Simulation summary

When AlGa₂ScO₆ [Cm, monoclinic] is calculated with PBE, the average distance from the Sc site to its 6 nearest neighbors is 2.109 Å.

When GaScO₃ [C2/m, monoclinic] is calculated with PBEsol, the average distance from the Sc site to its 6 nearest neighbors is 2.114 Å.

We ran PBEsol on ScInO₃ [C2/m, monoclinic] and found that its average distance from the Sc site to its 6 nearest neighbors is 2.140 Å.

We ran PBE+D3(BJ) on AuScCl4 [C2/m] and found that its average distance from the Sc site to its 6 nearest neighbors is 2.507 Å.